Simulation summary

[PBEsol] HfAuIn in P-6m2, (11-20) surface, 9.3 Å film (remark: doubtful): DOS within ~0.2 eV of EF = 0.729 states/eV per atom
[r2SCAN] Sc4GaAlN2 in P-6m2, (11-20) surface plane, 6.4 Å slab (remark: doubtful): DOS within ~0.2 eV of EF = 0.680 states/eV per atom
[PBEsol] Ba6Pd2Zn, (11-20) film, film thickness ~8 Å, plane indexed on the ordered lattice: DOS within ~0.2 eV of EF = 0.908 states/eV per atom
[PBEsol] La2Rh2In3 in C2/m, (100) surface plane, 4.7 Å slab: DOS within ~0.2 eV of EF = 0.819 states/eV per atom
[mBEEF] Pt4NiAu in P4/mmm, (101) surface plane, 10.7 Å slab: DOS within ~0.2 eV of EF = 0.845 states/eV per atom, near-EF spin polarization = -5.18 %, largest local spin magnetic moment μ_spin = 1.273 Bohr magnetons
[HSE06] Y3Pt2Ni in P4/mmm: DOS within ~0.2 eV of EF = 0.466 states/eV per atom
[rVV10] Np2Se5 in P42/nmc, (001) surface plane, 15.5 Å slab: DOS within ~0.2 eV of EF = 1.044 states/eV per atom, near-EF spin polarization = 87.81 %
[BEEF-vdW] MnIr5, (010) film, about 11 Å thick, with Rh for the outermost Ir: DOS within ~0.2 eV of EF = 1.114 states/eV per atom, near-EF spin polarization = 22.88 %, largest local spin magnetic moment μ_spin = 2.529 Bohr magnetons
[PBEsol] Ti7Ni6 in R-3m, (10-11) surface, 8.2 Å film: DOS within ~0.2 eV of EF = 1.450 states/eV per atom
[MS0] TmCo2B2C in I4/mmm: DOS within ~0.2 eV of EF = 0.412 states/eV per atom, near-EF spin polarization = -43.32 %, largest local spin magnetic moment μ_spin = 1.717 Bohr magnetons
[MVS] AuCu2Zn in Pmmm, (110) surface plane, 17.4 Å slab: DOS within ~0.2 eV of EF = 0.279 states/eV per atom
[r2SCAN+SOC] IrGe4 in Ccce, (001) surface plane, 5.7 Å slab: DOS within ~0.2 eV of EF = 0.450 states/eV per atom
[r2SCAN] SrRhAs in P63/mmc, (11-20) surface plane, 4.2 Å slab: DOS within ~0.2 eV of EF = 0.628 states/eV per atom
[optB88-vdW] Ir3Zn7 in C2/m, (100) surface, 13.3 Å film: DOS within ~0.2 eV of EF = 0.322 states/eV per atom
[r2SCAN] LaAu2In in P63/mmc: DOS within ~0.2 eV of EF = 0.594 states/eV per atom
[r2SCAN+SOC] Sn3Sb2As in I4/mmm, (110) surface plane, 12.0 Å slab: DOS within ~0.2 eV of EF = 0.362 states/eV per atom
[mBEEF] CsRbO2Cl in Cm, (010) surface, 4.9 Å film: DOS within ~0.2 eV of EF = 2.087 states/eV per atom
[PBEsol] Pt3Cu4 in I4/mmm: DOS within ~0.2 eV of EF = 0.643 states/eV per atom, polycrystalline shear modulus in the Voigt-Reuss-Hill approximation = 74.18 GPa, VRH Young's modulus = 199.5 GPa, elastic stiffness constant C11 = 340.1 GPa, elastic stiffness constant C12 = 144.0 GPa, elastic stiffness constant C13 = 192.3 GPa
[PBEsol] VPd5 in Cmmm, (010) surface plane, 22.8 Å slab: DOS within ~0.2 eV of EF = 1.018 states/eV per atom, near-EF spin polarization = 26.03 %, largest local spin magnetic moment μ_spin = 0.556 Bohr magnetons
[HSE06] La4Sn2O in I4/mmm, (100) surface, 12.1 Å film: DOS within ~0.2 eV of EF = 0.918 states/eV per atom
[HSE06] Ag5Ga4 in I4/mmm, (100) surface, 9.9 Å film (remark: doubtful): DOS within ~0.2 eV of EF = 0.268 states/eV per atom
[HSE06] HfZr2N in R-3m, (11-20) surface plane, 8.0 Å slab: DOS within ~0.2 eV of EF = 0.688 states/eV per atom
[PBEsol] HfTa2Mn3 in P4/mmm, (110) surface plane, 8.6 Å slab (remark: doubtful): DOS within ~0.2 eV of EF = 0.925 states/eV per atom
[r2SCAN+SOC] La5Se4S in I4/mmm: DOS within ~0.2 eV of EF = 0.576 states/eV per atom